DFT results

ordered BaCaSi₀.₅Ge₀.₅S₄ (Pm) by DFT-HSE06 → computed band gap 3.6 eV
Al₅N₃O₃ (Pmm2) by SevenNet-0 (machine-learned potential) → energy of formation -2.1 eV per atom